Crystal & Symmetry & System & Method & Result \\
\hline
V$_{2}$Au & #12 & +0.5% biaxial strain in the (100) plane & PBEsol & average volume per atom 14.4 Å^3/atom \\
CaGeAs$_{2}$O$_{8}$ & #12 & - & HSE06 & calculated minimum direct band gap 4.844 eV \\
RuMn & #123 & - & WC & N(E) within ~0.4 eV of E$_{F}$ 1.137 states/eV per atom; largest local spin magnetic moment μ$_{spin}$ 1.583 Bohr magnetons \\
CoCuIn & #107 & at 8 GPa & N12 & N(E) within ~0.2 eV of E$_{F}$ 0.565 states/eV per atom; mean carrier speed at the Fermi energy 3.491 10⁵ m/s \\